Sr$_2$Pt$_2$Al (space group Immm), using the Sr$_2$Pt$_2$Sn cell parameters / r2SCAN / intrinsic resistivity at 300 K 23 μΩ·cm
Hf$_4$ZrRh (space group P4/mmm) / PBEsol / intrinsic resistivity at 300 K 48 μΩ·cm